Simulation summary

| formula | space group | case | functional | remark | energy of formation [eV/atom] |
|---|---|---|---|---|---|
| intermetallic Ti₈AgAuGa₆ | I4/mmm, #139 | - | SCAN+rVV10 | - | -0.5 |
| titanium vanadium tantalum germanide (TiV₂Ta₃Ge₃) | Amm2, #38 | - | DFT-PBEsol | - | -0.4 |
| intermetallic MgSc₃In | Cmcm, #63 | - | vdW-DF-cx | doubtful: it includes the strain energy of another functional's geometry | -0.2 |
| ZrSiSe4 | I41/a | - | DFT (r2SCAN) | - | -0.8 |
| BaMg2Au4Zn | R-3m | - | r²SCAN+rVV10 | doubtful: it includes the strain energy of another functional's geometry | -0.5 |
| ordered Al₁.₅Ga₂.₅C₃ | Pm, #6 | - | DFT (r2SCAN) | doubtful: two programs disagree under PBEsol | 0.2 |
| intermetallic MnFePd₂Ni₄ | Pm, #6 | - | DFT (LDA) | doubtful: it includes the strain energy of another functional's geometry | 0.0 |
| intermetallic TiPtPdAu | I4̄m2, #119 | - | hybrid DFT (HSE06) | doubtful: it includes the strain energy of another functional's geometry | -0.7 |
| tin tantalum vanadium sulfide (SnTaVS₆) | Cm, #8 | 2D form, layer number N = 1 | DFT (LDA) | doubtful: it includes the strain energy of another functional's geometry | -0.8 |
| intermetallic Sc₃RuCoAl₄ | P6̄, #174 | - | optPBE-vdW | - | -0.6 |
| strontium lead titanium oxide (SrPb₃Ti₂O₈) | Amm2, #38 | - | DFT (r2SCAN) | - | -2.4 |
| ScInCrWO8 | P3m1 | - | N12 | doubtful: it includes the strain energy of another functional's geometry | -2.1 |
| ordered CdTe₀.₇₅Se₀.₂₅ | Cm, #8 | - | OFR2 | - | -0.5 |
| intermetallic NbPd₁₂Al₃ | P4/mmm, #123 | - | hybrid DFT (HSE06) | doubtful: it includes the strain energy of another functional's geometry | -0.7 |
| intermetallic AuAg₄In | Cmmm, #65 | - | DFT-PBEsol | - | -0.1 |
| intermetallic Cr₃Ni₁₂Zn | P4/mmm, #123 | - | r²SCAN+rVV10 | - | 0.0 |